DFT results

Formula & Space group & System & Functional & Result \\
\hline
thiospinel CuIr2S4 & Fd-3m, #227 & - & r2SCAN+rVV10 & shear modulus 51 GPa; Young's modulus 135 GPa \\
Cs6ReAs4 & P63mc, #186 & - & r2SCAN+rVV10 & shear modulus 8 GPa; Young's modulus 21 GPa \\
rhombohedral GeSe & - & - & r2SCAN+rVV10, quasi-harmonic to first order & mean linear thermal expansion at 300 K by r2SCAN 12.6 10⁻⁶/K; mean Grüneisen parameter at 300 K by r2SCAN 0.74; thermal pressure coefficient at 300 K by r2SCAN 1.29 MPa/K; thermal expansion along a at 300 K by r2SCAN 18.7 10⁻⁶/K; thermal expansion along b at 300 K by r2SCAN 18.7 10⁻⁶/K; thermal expansion along c at 300 K by r2SCAN 0.6 10⁻⁶/K \\
LaPd2In2 & P21/m, #11 & - & r²SCAN & density 8.40 g/cm³; energy above competing phases 28 meV/atom; cohesive energy 4.16 eV/atom; states at Fermi level 0.51 per eV per atom \\
Ta2NbSe2S4 & Cm, #8 & - & r2SCAN+rVV10, from the Fermi surface & mean plasma frequency 0.43 eV \\
Sr2GdBiO6 & P21/c, #14 & - & HSE & theoretical least direct gap 3.91 eV \\
MnPtTeO6 & P-31c & gap: HSE06, wavelength: 589, thickness: 200 & r2SCAN+U with independent particles and HSE06's gap, at long wavelengths & long-wave refractive index by independent particles 2.24; long-wave birefringence by independent particles 0.211 \\
(111) YSc3O6 surface & Ia-3, #206 & - & r²SCAN & ionization potential 6.1 eV \\